Simulation summary

Task: estimate the PBEsol result for rhombohedral Ti4Ru (R-3m, no. 166).
Answer: stiffness matrix element C33 270.8 GPa, stiffness matrix element C44 68.79 GPa, Voigt-Reuss-Hill Poisson ratio ν_VRH 0.302, longitudinal sound velocity vl (polycrystalline) 6.213 km s⁻¹, polycrystalline transverse sound velocity 3.310 km s⁻¹ and θD from elastic constants 441.9 K

Task: estimate the PBEsol result for CaLa4Y (P4/mmm).
Answer: stiffness matrix element C33 41.13 GPa, stiffness matrix element C44 21.27 GPa, Voigt-Reuss-Hill Poisson ratio ν_VRH 0.244, longitudinal sound velocity vl (polycrystalline) 3.014 km s⁻¹, polycrystalline transverse sound velocity 1.753 km s⁻¹ and θD from elastic constants 177.7 K

Task: estimate the r2SCAN result for tetragonal MgY2MnB (P4/mmm, no. 123).
Answer: stiffness matrix element C33 153.6 GPa, stiffness matrix element C44 46.60 GPa, maximum local spin moment 3.277 μ_B, Voigt-Reuss-Hill Poisson ratio ν_VRH 0.189, longitudinal sound velocity vl (polycrystalline) 5.718 km s⁻¹ and polycrystalline transverse sound velocity 3.541 km s⁻¹

Task: estimate the PBEsol result for tetragonal Ta5W4Zn (P4/mmm, no. 123).
Answer: stiffness matrix element C33 345.9 GPa, stiffness matrix element C44 76.82 GPa, Voigt-Reuss-Hill Poisson ratio ν_VRH 0.352, longitudinal sound velocity vl (polycrystalline) 4.454 km s⁻¹, polycrystalline transverse sound velocity 2.127 km s⁻¹ and θD from elastic constants 280.5 K

Q: What does PBEsol give for rhombohedral Y2PTe (R3m, no. 160)?
A: The stiffness matrix element C33 is 150.4 GPa, the stiffness matrix element C44 is 62.89 GPa and the Voigt-Reuss-Hill Poisson ratio ν_VRH is 0.237.

Q: What does PBEsol give for tetragonal Hf3ZrRh2 (P4/mmm, no. 123)?
A: The stiffness matrix element C33 is 192.9 GPa, the stiffness matrix element C44 is 66.36 GPa, the Voigt-Reuss-Hill Poisson ratio ν_VRH is 0.335, the longitudinal sound velocity vl (polycrystalline) is 4.228 km s⁻¹, the polycrystalline transverse sound velocity is 2.108 km s⁻¹ and the θD from elastic constants is 266.7 K.

Q: What does PBEsol give for Y2Sb (I4/mmm)?
A: The stiffness matrix element C33 is 146.1 GPa, the stiffness matrix element C44 is 37.67 GPa, the Voigt-Reuss-Hill Poisson ratio ν_VRH is 0.253, the longitudinal sound velocity vl (polycrystalline) is 4.439 km s⁻¹, the polycrystalline transverse sound velocity is 2.553 km s⁻¹ and the θD from elastic constants is 281.9 K.

Task: estimate the PBEsol result for tetragonal TaWAu (P4/nmm, no. 129).
Answer: stiffness matrix element C33 341.4 GPa, stiffness matrix element C44 81.41 GPa, Voigt-Reuss-Hill Poisson ratio ν_VRH 0.367, longitudinal sound velocity vl (polycrystalline) 4.315 km s⁻¹, polycrystalline transverse sound velocity 1.980 km s⁻¹ and θD from elastic constants 260.3 K

Task: estimate the PBEsol result for Sr6MgAg (I4/mmm).
Answer: stiffness matrix element C33 24.71 GPa, stiffness matrix element C44 13.96 GPa, Voigt-Reuss-Hill Poisson ratio ν_VRH 0.238, longitudinal sound velocity vl (polycrystalline) 3.069 km s⁻¹, polycrystalline transverse sound velocity 1.800 km s⁻¹ and θD from elastic constants 171.6 K

Task: estimate the PBEsol result for trigonal V2W4CN5 (P3m1, no. 156).
Answer: stiffness matrix element C33 830.5 GPa, stiffness matrix element C44 190.7 GPa and Voigt-Reuss-Hill Poisson ratio ν_VRH 0.247

Q: What does PBEsol give for Hf3Zr2CN4 (I4mm)?
A: The stiffness matrix element C33 is 583.5 GPa, the stiffness matrix element C44 is 138.4 GPa, the Voigt-Reuss-Hill Poisson ratio ν_VRH is 0.237, the longitudinal sound velocity vl (polycrystalline) is 6.710 km s⁻¹, the polycrystalline transverse sound velocity is 3.937 km s⁻¹ and the θD from elastic constants is 571.6 K.

Task: estimate the PBEsol result for In5P4Sb (I-4m2).
Answer: stiffness matrix element C33 83.69 GPa, stiffness matrix element C44 37.15 GPa, Voigt-Reuss-Hill Poisson ratio ν_VRH 0.296 and empirical-model Hv 4.290 GPa